Simulation summary

1. NaP2S6Sc (Fdd2): r2SCAN formation energy per atom -1.02 eV/atom
2. AuPSi (R3m): r2SCAN+rVV10 shear modulus 43 GPa, elastic modulus 111 GPa
3. GaGeMn2Ru4 (R-3m), (11-20) face: r2SCAN r2SCAN molecular adsorption energy of H2O -0.56 eV
4. La4MgO12Ti3 (P-1), neutral oxygen vacancy (VO): r2SCAN change in total cell magnetization due to one vacancy 0.00 Bohr magnetons